1. Ni6ZnIn (space group P4/mmm): r2SCAN unscreened plasma energy of free electrons 4.88 eV, plasmonic quality −ε1/ε2 at 633 nm 0.63, sunlight absorbed by an opaque piece 32 %, daylight through a 10 nm film 25 %, width of hyperbolic range 0.00 eV, mean interband ε2 from 800 to 2500 nm 54
2. ZrV2P (space group Cmcm): r2SCAN unscreened plasma energy of free electrons 3.34 eV, least unscreened plasma energy over polarisations 2.83 eV, lowest plasmon 19.83 eV, sunlight absorbed by an opaque piece 44 %, daylight through a 10 nm film 20 %, width of hyperbolic range 0.00 eV
3. Sc2Pd8Si (space group Immm): r2SCAN unscreened plasma energy of free electrons 3.81 eV, least unscreened plasma energy over polarisations 3.31 eV, sunlight absorbed by an opaque piece 44 %, daylight through a 10 nm film 21 %, width of hyperbolic range 0.00 eV, mean interband ε2 from 800 to 2500 nm 29
4. BaPd3Si (space group Imma): r2SCAN unscreened plasma energy of free electrons 3.43 eV, least unscreened plasma energy over polarisations 3.20 eV, lowest plasmon 11.00 eV, sunlight absorbed by an opaque piece 49 %, daylight through a 10 nm film 25 %, width of hyperbolic range 0.00 eV
5. TaCoSi (space group P21/m): r2SCAN unscreened plasma energy of free electrons 1.64 eV, least unscreened plasma energy over polarisations 1.07 eV, lowest plasmon 21.90 eV, sunlight absorbed by an opaque piece 45 %, daylight through a 10 nm film 18 %, width of hyperbolic range 0.00 eV
6. Ti2FeIn (space group P4/mmm): r2SCAN unscreened plasma energy of free electrons 3.08 eV, least unscreened plasma energy over polarisations 2.25 eV, lowest plasmon 14.04 eV, sunlight absorbed by an opaque piece 46 %, daylight through a 10 nm film 22 %, width of hyperbolic range 0.00 eV
7. Ca2Pd6Sn (space group C2/m): r2SCAN unscreened plasma energy of free electrons 3.55 eV, least unscreened plasma energy over polarisations 3.25 eV, plasmonic quality −ε1/ε2 at 633 nm 0.35, sunlight absorbed by an opaque piece 38 %, daylight through a 10 nm film 29 %, width of hyperbolic range 0.00 eV
8. Ca3Pd9B2As (space group P-3m1): r2SCAN unscreened plasma energy of free electrons 2.06 eV, least unscreened plasma energy over polarisations 1.89 eV, lowest plasmon 11.17 eV, plasmonic quality −ε1/ε2 at 633 nm 0.09, sunlight absorbed by an opaque piece 43 %, daylight through a 10 nm film 30 %
9. Mg3PdPt (space group Cmcm): r2SCAN unscreened plasma energy of free electrons 6.28 eV, least unscreened plasma energy over polarisations 5.22 eV, lowest plasmon 12.34 eV, plasmonic quality −ε1/ε2 at 633 nm 1.3, sunlight absorbed by an opaque piece 25 %, daylight through a 10 nm film 41 %
10. VFe2Ru (space group F-43m): r2SCAN unscreened plasma energy of free electrons 3.25 eV, lowest plasmon 9.79 eV, sunlight absorbed by an opaque piece 38 %, daylight through a 10 nm film 13 %, mean interband ε2 from 800 to 2500 nm 52
11. LaRuCuGa2 (space group P4/nmm): r2SCAN unscreened plasma energy of free electrons 4.35 eV, least unscreened plasma energy over polarisations 3.61 eV, lowest plasmon 13.11 eV, plasmonic quality −ε1/ε2 at 633 nm 0.47, sunlight absorbed by an opaque piece 37 %, daylight through a 10 nm film 29 %
12. Pd12GeBi3 (space group P4/mmm): r2SCAN unscreened plasma energy of free electrons 3.62 eV, least unscreened plasma energy over polarisations 3.26 eV, plasmonic quality −ε1/ε2 at 633 nm 0.15, sunlight absorbed by an opaque piece 38 %, daylight through a 10 nm film 14 %, width of hyperbolic range 0.00 eV
13. SrGaSi (space group P6_3/mmc): r2SCAN unscreened plasma energy of free electrons 3.93 eV, least unscreened plasma energy over polarisations 2.91 eV, lowest plasmon 12.79 eV, sunlight absorbed by an opaque piece 57 %, daylight through a 10 nm film 36 %, width of hyperbolic range 0.12 eV
14. ScPd5Sn (space group P4/mmm): r2SCAN unscreened plasma energy of free electrons 4.12 eV, lowest plasmon 9.14 eV, plasmonic quality −ε1/ε2 at 633 nm 0.02, sunlight absorbed by an opaque piece 43 %, daylight through a 10 nm film 16 %, width of hyperbolic range 0.00 eV
15. Ti10AuSb5 (space group I422): r2SCAN unscreened plasma energy of free electrons 1.90 eV, least unscreened plasma energy over polarisations 1.16 eV, lowest plasmon 17.45 eV, plasmonic quality −ε1/ε2 at 633 nm 0.04, sunlight absorbed by an opaque piece 47 %, daylight through a 10 nm film 36 %
16. Mg3Cu2 (space group P4/mbm): r2SCAN unscreened plasma energy of free electrons 6.28 eV, least unscreened plasma energy over polarisations 6.13 eV, lowest plasmon 11.41 eV, plasmonic quality −ε1/ε2 at 633 nm 2.3, sunlight absorbed by an opaque piece 15 %, daylight through a 10 nm film 25 %
17. PdSnAs (space group F-43m): r2SCAN unscreened plasma energy of free electrons 6.14 eV, lowest plasmon 15.86 eV, plasmonic quality −ε1/ε2 at 633 nm 0.14, sunlight absorbed by an opaque piece 40 %, daylight through a 10 nm film 20 %, mean interband ε2 from 800 to 2500 nm 12
18. RhPt3Ga (space group Cmcm): r2SCAN unscreened plasma energy of free electrons 3.88 eV, least unscreened plasma energy over polarisations 1.99 eV, plasmonic quality −ε1/ε2 at 633 nm 0.32, sunlight absorbed by an opaque piece 32 %, daylight through a 10 nm film 15 %, width of hyperbolic range 0.00 eV
19. MoPd2Pt3 (space group Cmmm): r2SCAN unscreened plasma energy of free electrons 4.34 eV, least unscreened plasma energy over polarisations 3.53 eV, plasmonic quality −ε1/ε2 at 633 nm 0.28, sunlight absorbed by an opaque piece 30 %, daylight through a 10 nm film 10 %, width of hyperbolic range 0.00 eV
20. CaYSi4 (space group Immm): r2SCAN unscreened plasma energy of free electrons 5.60 eV, least unscreened plasma energy over polarisations 3.79 eV, lowest plasmon 15.05 eV, plasmonic quality −ε1/ε2 at 633 nm 1.0, sunlight absorbed by an opaque piece 33 %, daylight through a 10 nm film 33 %
21. VNi2Rh (space group Pmmn): r2SCAN unscreened plasma energy of free electrons 2.61 eV, least unscreened plasma energy over polarisations 2.34 eV, lowest plasmon 10.86 eV, sunlight absorbed by an opaque piece 32 %, daylight through a 10 nm film 7 %, width of hyperbolic range 0.00 eV
22. Y3NiAl5 (space group P-62m): r2SCAN unscreened plasma energy of free electrons 3.04 eV, least unscreened plasma energy over polarisations 2.69 eV, lowest plasmon 14.33 eV, plasmonic quality −ε1/ε2 at 633 nm 0.02, sunlight absorbed by an opaque piece 45 %, daylight through a 10 nm film 23 %
23. Sb2AsSe (space group Cm): r²SCAN+rVV10 unscreened plasma energy of free electrons 5.27 eV, least unscreened plasma energy over polarisations 4.53 eV, lowest plasmon 17.04 eV, plasmonic quality −ε1/ε2 at 633 nm 0.22, sunlight absorbed by an opaque piece 36 %, daylight through a 10 nm film 18 %
24. W4Fe3 (space group P6/mmm): r2SCAN unscreened plasma energy of free electrons 3.29 eV, plasmonic quality −ε1/ε2 at 633 nm 0.20, sunlight absorbed by an opaque piece 34 %, daylight through a 10 nm film 15 %, width of hyperbolic range 0.00 eV, mean interband ε2 from 800 to 2500 nm 69
25. MgNi2Ga2 (space group P4/mbm): r2SCAN unscreened plasma energy of free electrons 4.80 eV, lowest plasmon 14.85 eV, plasmonic quality −ε1/ε2 at 633 nm 0.11, sunlight absorbed by an opaque piece 41 %, daylight through a 10 nm film 27 %, width of hyperbolic range 0.00 eV
26. Ba3Zn2Sn3 (space group Cmcm): r2SCAN unscreened plasma energy of free electrons 1.84 eV, least unscreened plasma energy over polarisations 1.09 eV, lowest plasmon 10.05 eV, sunlight absorbed by an opaque piece 54 %, daylight through a 10 nm film 30 %, width of hyperbolic range 0.14 eV
27. Ti4WIr5 (space group P4/mmm): r2SCAN unscreened plasma energy of free electrons 5.85 eV, lowest plasmon 13.18 eV, sunlight absorbed by an opaque piece 42 %, daylight through a 10 nm film 12 %, width of hyperbolic range 0.00 eV, mean interband ε2 from 800 to 2500 nm 13
28. Pd6AuSn (space group P4/mmm): r2SCAN unscreened plasma energy of free electrons 5.01 eV, plasmonic quality −ε1/ε2 at 633 nm 0.39, sunlight absorbed by an opaque piece 34 %, daylight through a 10 nm film 27 %, width of hyperbolic range 0.00 eV, mean interband ε2 from 800 to 2500 nm 41
29. Ti2TaS6 (space group P-31m): r²SCAN+rVV10 unscreened plasma energy of free electrons 2.89 eV, least unscreened plasma energy over polarisations 1.16 eV, lowest plasmon 0.76 eV, width of clear window above plasmon 0.00 eV, sunlight absorbed by an opaque piece 63 %, daylight through a 10 nm film 39 %
30. MnCoAlSi (space group Pmmm): r2SCAN unscreened plasma energy of free electrons 4.78 eV, least unscreened plasma energy over polarisations 4.44 eV, lowest plasmon 22.37 eV, sunlight absorbed by an opaque piece 50 %, daylight through a 10 nm film 30 %, width of hyperbolic range 0.00 eV
31. DyCoSi (space group Pnma): r2SCAN unscreened plasma energy of free electrons 2.20 eV, least unscreened plasma energy over polarisations 2.03 eV, lowest plasmon 16.52 eV, sunlight absorbed by an opaque piece 51 %, daylight through a 10 nm film 26 %, width of hyperbolic range 0.00 eV
32. Hf2Nb2Ru (space group I4/mmm): r2SCAN unscreened plasma energy of free electrons 4.91 eV, least unscreened plasma energy over polarisations 2.69 eV, lowest plasmon 14.69 eV, sunlight absorbed by an opaque piece 38 %, daylight through a 10 nm film 19 %, width of hyperbolic range 0.00 eV